Crystal & Space group & Case & Theory & Remark & Result \\
\hline
ZnMoO4 & P21/c & Nb_Mo, 1 out of 4 & MGGAC & - & net spin moment of the cell 1 μB; largest spin moment on one atom 0.236 μB \\
Pb2SnS3 & Imm2 & (100) surface, 8.3 Å film & sX-LDA & - & ionization energy 5.0 eV \\
(11-20)-oriented CaY3 surface & P-6m2 & 5.4 Å thin film & HISS & - & density of states within about 0.2 eV of the Fermi level 1.244 states/eV per atom \\
AsS2 & P21 & V substituting for As (site 3 of 4), 1 in 8 & HSE06 & - & calculated widest gap near the Fermi level 1.557 eV; calculated gap between filled and empty levels 1.557 eV; net spin moment of the cell 2 μB; largest spin moment on one atom 1.810 μB \\
(100)-oriented AlSiP3 surface & Pnma & 5.9 Å thin film & r²SCAN & doubtful: the cells may differ in a second way, such as a distortion that only some of them made, so their differences needn't come from the stated change & electron affinity 4.0 eV \\
CoC14N2H18O5 & Pm & - & HSE06 & - & calculated widest gap near the Fermi level 3.115 eV; calculated gap between filled and empty levels 3.115 eV; largest spin moment on one atom 2.712 μB \\
Sc2IrInO8 & Cmmm & neutral In_Sc, 24-atom simulation cell & r²SCAN & - & mean outward shift of the defect site's first shell of neighbours 0.036 Å; largest shift of a host atom 0.050 Å \\
(10-10)-oriented Pt3B2 surface & R-3c & 3.4 Å thin film & PBEsol & - & density of states within about 0.2 eV of the Fermi level 0.322 states/eV per atom \\
Sr5CaSn10 & Amm2 & - & HISS & - & calculated band gap 0.0 eV \\
Ga7P2As5 & Cm & neutral As_P (site 2 of 2), 28-atom simulation cell & M08-HX & - & calculated widest gap near the Fermi level 3.832 eV; calculated gap between filled and empty levels 3.832 eV \\
PtPd3Au2 & P4/mmm & - & MACE-MPA-0 (machine-learned potential) & - & energy of formation -0.1 eV/atom \\
CuSbSe & Pmn21 & (100) surface, 7.7 Å film & PBEsol & - & surface energy 0.5 J/m2 \\
A15 Nb3Sn & Pm-3n & Mo_Nb, 1 out of 24 & rev-vdW-DF2 & doubtful: it includes the strain energy of another functional's geometry & substitution energy 0.2 eV \\
CaRuRhC2 & I-4m2 & (100) surface, 11.1 Å film & HSE06 & doubtful: it includes the strain energy of another functional's geometry & surface energy 1.3 J/m2 \\
K2AcBiSe4 & P2/m & Sr_Ac, 1 out of 4 & PBEsol & - & substitution energy 1.9 eV \\
(001)-oriented Pt8Ni surface & I4/mmm & 3.9 Å thin film & PBEsol & - & surface energy 2.3 J/m2 \\
(110)-oriented Pt4Ni surface & I4/m & 8.6 Å thin film & PBEsol & - & density of states within about 0.2 eV of the Fermi level 1.820 states/eV per atom; spin polarisation near the Fermi level -13.57 %; largest spin moment on one atom 0.560 μB \\
TiNbW2Al12 & Pmmm & neutral Al vacancy (site 1 of 6), 32-atom cell & HSE06 & - & density of states within about 0.4 eV of the Fermi level 0.170 states/eV per atom \\
AgInSe2 & R-3m & Sr_In, 1 out of 7 & PBEsol & - & substitution energy -2.5 eV \\
SrAgAl6 & P4/mmm & neutral V_Al (5-fold site), 32-atom supercell, referenced to the pure elements & OFR2 & doubtful: it includes the strain energy of another functional's geometry & defect formation energy 1.2 eV \\
(110)-oriented GdAg2 surface & I4/mmm & 13.0 Å thin film & PBEsol & - & net moment 2.4 μB/atom \\
(100)-oriented Ru5Rh surface & C2/m & 4.7 Å thin film & PBEsol & - & surface energy 3.3 J/m2 \\
Ca2ScIn3O8 & Cm & - & HSE06 & - & mean distance from Sc to its 6 nearest neighbours 2.143 Å; mean distance from In to its 6 nearest neighbours 2.196 Å \\
(010)-oriented LaNbO4 surface & P2/c & 5.7 Å thin film & PBEsol & - & ionization energy 6.7 eV \\